{"formula": "cubic Sr2TiFeO6", "sg": "Fm-3m, no. 225", "case": "Ba(Sr), 1-in-8 replacement", "xc": "PBEsol", "remark": "doubtful", "substitutional energy [eV]": 0.44}
{"formula": "ZnInAlS4", "sg": "R3m", "case": "Ga substituting for In, 1 in 4", "xc": "PBE", "substitutional energy [eV]": 0.32}
{"formula": "orthorhombic Nb3HfO8", "sg": "Immm, no. 71", "case": "F(O) (site 3 of 5), 1-in-16 replacement", "xc": "PBEsol", "substitutional energy [eV]": 0.37}
{"formula": "orthorhombic TiTaSi4", "sg": "F222, no. 22", "case": "In(Si) (10-fold site), 1-in-24 replacement", "xc": "optB88-vdW", "remark": "doubtful: it includes the strain energy of another functional's geometry", "substitutional energy [eV]": 1.51}
{"formula": "trigonal HfZrCN", "sg": "P3m1, no. 156", "case": "Se(N), 1-in-9 replacement", "xc": "PBE", "remark": "doubtful: it includes the strain energy of another functional's geometry", "substitutional energy [eV]": 3.36}
{"formula": "Hf2GeSiO8", "sg": "I-4", "case": "In substituting for Hf (site 1 of 2), 1 in 4", "xc": "PBE", "remark": "doubtful", "substitutional energy [eV]": 7.87}
{"formula": "MoReS2Te2", "sg": "Imm2", "case": "In substituting for Mo, 1 in 4", "xc": "PET-OMat-S (machine-learned potential)", "substitutional energy [eV]": 2.53}
{"formula": "rhombohedral SrMgSe2", "sg": "R-3m, no. 166", "case": "Rb(Sr), biaxial ε∥ = -1.5% in (0001) ({111} in cubic indices), 1/7 substitution", "xc": "PBEsol+D3", "remark": "doubtful: it includes the strain energy of another functional's geometry", "substitutional energy [eV]": 3.12}
{"formula": "trigonal ordered Zr0.5Ti0.5SeS", "sg": "P3m1, no. 156", "case": "I(S) (site 3 of 4), 1-in-12 replacement", "xc": "PBE+D3(BJ)", "substitutional energy [eV]": 0.54}
{"formula": "CuCrS2", "sg": "R3m", "case": "Te substituting for S (4-fold site), 1 in 14", "xc": "PET-OMat-S (machine-learned potential)", "substitutional energy [eV]": 1.41}
{"formula": "rhombohedral ordered Mg0.8Zn0.2O", "sg": "R-3m, no. 166", "case": "Li(Mg) (site 2 of 2), 1-in-16 replacement", "xc": "PET-OMat-S (machine-learned potential)", "substitutional energy [eV]": 2.04}
{"formula": "rhombohedral TiCrC2", "sg": "R-3m, no. 166", "case": "Mo(Cr), 1-in-7 replacement", "xc": "rev-vdW-DF2", "remark": "doubtful: it includes the strain energy of another functional's geometry", "substitutional energy [eV]": -0.20}
{"formula": "cubic Si7C", "sg": "P-43m, no. 215", "case": "N(Si) (next to 1 C), 1-in-28 replacement", "xc": "PBE+D3(BJ)", "remark": "doubtful: it includes the strain energy of another functional's geometry", "substitutional energy [eV]": -1.20}
{"formula": "hexagonal gallium telluride", "case": "Ge(Ga), 1-in-16 replacement", "xc": "PBE+D3(BJ)", "remark": "doubtful", "substitutional energy [eV]": 1.03}
{"formula": "tetragonal Ba2NbTiO6", "sg": "P4/mmm, no. 123", "case": "Sb(Ti), 1-in-4 replacement", "xc": "PET-OMat-S (machine-learned potential)", "substitutional energy [eV]": 5.71}
{"formula": "trigonal Ga4N3P", "sg": "P3m1, no. 156", "case": "Sn(P), 1-in-4 replacement", "xc": "PBE", "substitutional energy [eV]": 2.27}
{"formula": "CuPt-ordered GaAlAs2", "sg": "R3m", "case": "Si substituting for As (next to 1 Al and 3 Ga), 1 in 14", "xc": "PBE+D3(BJ)", "remark": "doubtful: it includes the strain energy of another functional's geometry", "substitutional energy [eV]": 1.62}
{"formula": "Hf2TiCN2", "sg": "P-3m1", "case": "Mn substituting for Ti, 1 in 4", "xc": "SevenNet-l3i5 (machine-learned potential)", "substitutional energy [eV]": 3.29}
{"formula": "trigonal SnZnSeTe", "sg": "P3m1, no. 156", "case": "Cu(Sn) (3-fold site), 1-in-8 replacement", "xc": "rev-vdW-DF2", "substitutional energy [eV]": 1.12}
{"formula": "orthorhombic ordered Ge0.125Si0.875", "sg": "Pmm2, no. 25", "case": "Sn(Ge), 1-in-4 replacement", "xc": "PET-OMAD-S (machine-learned potential)", "substitutional energy [eV]": 0.48}
{"formula": "cubic ordered BeTe0.75Se0.25", "sg": "P-43m, no. 215", "case": "Bi(Te), 1-in-12 replacement", "xc": "MACE-MPA-0 (machine-learned potential)", "substitutional energy [eV]": 2.33}
{"formula": "Ge3Si3N8", "sg": "P-6", "case": "O substituting for N (next to 3 Ge), 1 in 16", "xc": "PBEsol", "remark": "doubtful", "substitutional energy [eV]": -0.11}
{"formula": "hexagonal ordered W0.5Mo0.5Se2", "sg": "P-6m2, no. 187", "case": "Ta(W), 1-in-4 replacement", "xc": "rev-vdW-DF2", "substitutional energy [eV]": -0.67}
{"formula": "rocksalt tin telluride", "case": "Al(Sn), 1-in-16 replacement", "xc": "PBEsol", "remark": "doubtful", "substitutional energy [eV]": 0.37}